Computed values

Within harmonic transition-state theory on optB88-vdW//rev-vdW-DF2, the reaction HfCp2(NH)* → HfCp2* + NH* on Hf/N-terminated HfN(100) (remark: the same calculation in rev-vdW-DF2 missed its lab check on barriers; an adsorbate's ring lies on the surface, and has nearly left its metal; the barrier may be far too high, as the path may not begin at the reactant's lowest pose) is found to have a log10 of the forward rate constant in s⁻¹ at 200 °C of -10.5, a log10 of the forward rate constant in s⁻¹ at 300 °C of -6.5 and a log10 of the forward rate constant in s⁻¹ at 400 °C of -3.6. Interstitial P in α-Al2O3 in R-3c was studied in DD-RSH-CAM (remark: a lower state may be missing; this method missed its lab check on levels), where its Franck–Condon shift for electron capture at charge +4 equals 2.14 eV, its mean energy of the phonons coupled to electron capture by a center of charge +4 equals 98 meV, its lower-bound Huang-Rhys factor for capture of an electron by the defect with charge +4 equals 21.9, its configuration-coordinate crossing-point barrier for electron capture by the +4 charge state equals 2.32 eV and its Eem (radiative e⁻ capture, initial charge +4) equals 4.46 eV. RuO4 adsorbed on GaN(0001), with OH on three in four of the top Ga atoms and H2O on the rest (coverage 0.95 per nm², intact) was studied in RPBE-D3//r²SCAN+rVV10 (remark: not checked against measurements; the slab has an unscreened polarization field; the surface is metastable, as it has a lower form), where its energy of adsorption, negative when adsorption is favorable equals -0.35 eV. Within r²SCAN+rVV10//rev-vdW-DF2, the reaction IrH(CO)4* → Ir(CO)4* + H* on Ir(111) precovered with 5.8 NH per nm² (1.03 nm² cell) (remark: the same calculation in rev-vdW-DF2 missed its lab check on clean surfaces' barriers; the layer rearranges into a higher form than its reference, and a lower one may exist; the clean surface's value is doubtful) is found to have a transition-state destabilization relative to the clean surface, both energies referenced to the gas (positive = less stable) of 0.58 eV. The reaction O-H* + O-SnMe3* → (O)2SnMe2* + CH4 (later ligand exchange; following O-H* + SnMe4 → O-SnMe3* + CH4; the grafted Sn is bonded to one O of the surface) on a-SiO2 (4.1 OH/nm²) (simulation box cross-sectional area: 1.45 nm2) was studied in HSE06-D3(BJ)//r²SCAN+rVV10 with a CCSD(T) cluster correction (remark: r2SCAN+rVV10 missed its lab check on barriers; may be largely strain; one patch of a glass that a learned potential made), where its reaction barrier equals 1.62 eV and its reverse barrier height measured from the adsorbed product state equals 2.12 eV. Within harmonic transition-state theory on optB88-vdW//rev-vdW-DF2, the reaction AlH(MeCp)* → AlH* + (MeCp)* on Al-terminated D023-ZrAl3(110) (remark: the same calculation in rev-vdW-DF2 missed its lab check on barriers) is found to have a log10 of the forward rate constant in s⁻¹ at 200 °C of 7.4, a log10 of the forward rate constant in s⁻¹ at 300 °C of 8.4, a log10 of the forward rate constant in s⁻¹ at 400 °C of 9.1 and a log10 of the reverse rate constant in s⁻¹ at 300 °C, per site at unit coverages of 9.6. Within transition-state theory on RPBE with r²SCAN+rVV10's prefactor, a single F atom adsorbed on Au(111) (remark: the same calculation in r2SCAN+rVV10 missed its lab check on barriers) is found to have a hopping rate per path in the easiest direction at 25 °C of 1.4e+11 s⁻¹. Within r2SCAN meta-GGA, a Zn atom (neighbours O at 1.90, 1.94 and 2.06 Å; H at 1.60 Å; nearest metal Ga at 2.93 Å; 1.6 Å from the defect) at interstitial H (charge -1; as H on metal; nearest metals Zn at 1.6 Å, Ga at 1.8 Å, In at 2.8 Å, In at 3.1 Å and In at 3.3 Å) in a-InGaZnO (In:Ga:Zn = 2:1:2) (remark: not checked against measurements; a learned potential made the glass; usually not the lowest form at this charge; without the cell's charged background, about 0.2 eV higher per unit of positive charge; with the core hole its sign may differ) is found to have an initial-state Zn 1s binding energy relative to the average for zinc in the defect-free film of 0.19 eV and a Zn 1s binding energy shift in the initial-state approximation, relative to the same atom without the defect of 0.12 eV. Within r2SCAN meta-GGA, Hf-site Ca adjacent to O-site N in baddeleyite-type hafnium(IV) oxide (lowest-energy structure taken separately for each charge) (remark: not checked against measurements) is found to have a (+1/0) CTL above the VBM of 1.27 eV, a pressure coefficient of the (+1/0) charge transition level with respect to the valence band edge of -23 meV/GPa and a rate of change with pressure of EC − ET for the (+1/0) level of 29 meV/GPa. interstitial Sb in amorphous TaC (starting positions at the largest voids, after relaxation, mean over sites) was studied in RPBE on r²SCAN geometries (remark: not checked against measurements; a learned potential made the glass; the glass settled further at some sites), where its E_sol (ref. bulk Sb) equals 1.77 eV. An N atom (bonded to 2 C and Hf) of intact adsorbed Hf(NEtMe)4 on pristine W(110) (at a coverage of 0.67/nm²) was studied in r²SCAN ΔSCF on r²SCAN+rVV10 geometries (remark: not checked against measurements), where its initial-state part of the N 1s shift (relative to N bonded to 2 C and Hf in gaseous Hf(NEtMe)4, after adding the adsorbate-free surface's work function) equals 1.77 eV. the reaction Rh(cod)(Cp)* + O* → Rh(cod)* + cyclo[CH(O)CHCHCHCH]* on Rh(100) (cod: 1,5-cyclooctadiene) was studied in harmonic transition-state theory on optB88-vdW//rev-vdW-DF2 (remark: the same calculation in rev-vdW-DF2 missed its lab check on barriers; the path may rise further; the barrier may be too low, as DFT didn't follow the whole path; only an estimate, as no saddle converged), where its log₁₀(k1/s⁻¹), forward step, per site with θ = 1 for each adsorbed reactant, T = 200 °C equals 6.2, its log₁₀(k1/s⁻¹), forward step, per site with θ = 1 for each adsorbed reactant, T = 300 °C equals 7.3, its log₁₀(k1/s⁻¹), forward step, per site with θ = 1 for each adsorbed reactant, T = 400 °C equals 8.1 and its log10 of the reverse rate constant in s⁻¹ at 300 °C, per site at unit coverages equals -6.5. Within r²SCAN+rVV10 on rev-vdW-DF2 geometries, an ordered monolayer of the alkyne C14H26 (Si-H* + R-C≡CH → Si-CH=CHR*, R = dodecyl) on (110)-oriented silicon passivated with one hydrogen atom on each topmost atom (packing density 4.79 molecules/nm², 2 per supercell) (remark: this kind of calculation missed its lab check; such changes were mostly too negative) is found to have a ΔΦ (vacuum level shift, no band bending) of -1.09 eV. Within r²SCAN on r²SCAN+rVV10 geometries, the reaction Al-N + H2 → Al-H + H-N of one molecule with one Al-N bond in amorphous Al3O3N (at one 1.92 Å bond picked for a low transition state, with the attacked Al bonded to 1 O and 3 N, and the leaving N to 4 Al at angles of 101°, 106° and 133° to the bond) (remark: barely checked against measurements; a learned potential made the glass; other bonds change too; probably about 0.2 eV too low, to judge by coupled cluster on molecules; the search is unsure in glasses with a metal) is found to have a ΔE‡ (relative to the separated gas molecule and glass) of 1.56 eV and an Ea (from the molecule's lowest state next to the bond) of 0.78 eV. An O atom (bonded to 1 H at 0.98 Å, 1 Zn at 1.99 Å and 1 Hf at 2.12 Å; bonded to the added H; 0.1 Å into the amorphous HfO2 from the interface) at an O vacancy with added 2 H (charge +4; at the interface) in a stack of bilayer of a-HfO2 on top of a-In3GaZn2O8 was studied in r²SCAN ΔSCF on HSE06 geometries (remark: atoms' shifts narrowly missed their lab check; one small model of the interface; includes a wider rearrangement of the stack; the passivant doesn't stay bonded at the defect), where its EB − ⟨EB⟩ for O 1s (average taken inside the amorphous HfO2 without the defect) equals 2.27 eV. the gas-phase ion-pair formation e⁻ + PtHMe(cod) → PtMe(cod)⁺ + H⁻ + e⁻ (cod: 1,5-cyclooctadiene) was studied in r²SCAN-D4//ωB97X-D3(BJ) (remark: not checked against measurements), where its thermochemical threshold at 0 K equals 8.69 eV.